First-principles data

With GGA-PBEsol, we obtain for intermetallic Ba$_2$Zn (I4/mmm, #139) an enthalpy of formation of -0.12 eV/atom.

Calculations on ordered CdSe$_{0.2}$Te$_{0.8}$ (I$\bar{4}$m2, #119) with GGA-PBEsol yield an enthalpy of formation of -0.41 eV/atom.

Calculations on MgCd3SeS3 (R3m) with DFT-LDA yield an enthalpy of formation of -0.85 eV/atom.

With r²SCAN, we obtain for CsRbLi2Br2Cl2 (Amm2) an enthalpy of formation of -2.05 eV/atom.